Computed values

With r²SCAN, we obtain for orthorhombic tungsten dioxide (Pnma, No. 62) a shear modulus of 136 GPa and a Young's modulus of 343 GPa. With HSE06, we obtain for MnSiP5 (Cm, No. 8) a calculated least direct gap of 1.94 eV. With r2SCAN+rVV10, we obtain for GaSbSe (Pnma, No. 62) a density of 5.64 g/cm³, an energy above competing phases of 18 meV/atom and a cohesive energy of 3.28 eV/atom. With PBEsol, we obtain for Zr3InN (Pm-3m, No. 221) a volume of 17.8 Å³/atom.